Simulation summary

* BH<sub>2</sub> adsorbed on Mo(321) with an Br precoverage of 7.2 nm⁻², 1.11 nm² cell: rev-vdW-DF2 shortest bond from adsorbate B to surface Mo 2.22 Å, shortest bond from adsorbate H to surface Mo 1.92 Å, longest B-H bond length within the adsorbate 1.45 Å